DFT results

Crystal	Space group	System	Functional	Remark	Total (electronic + ionic) dielectric constant
O6Sc2Sr3	I4/mmm	biaxially strained by -1.2% in the (001) plane	PBEsol	-	24.9
CN2Zn	R-3m	-	r2SCAN	-	16.2
HfO6Pb2Ti	R3	-	PBEsol	-	20.6
Ga4Se3S5	P1	+1.2% biaxial strain in the (001) plane	r2SCAN	-	9.4
Li2NaTaS4	P-42m	+4.5% biaxial strain in the (001) plane	r2SCAN+D3(BJ)	-	3.7
Pb4S3Se	R3m	-	PBEsol	-	19.9
Ga4Al2P3As3	P-4m2	+4.5% uniaxial strain along [100], other dimensions held	PBEsol	doubtful	13.9
Al7As5P2	R3m	-	PBEsol	-	11.2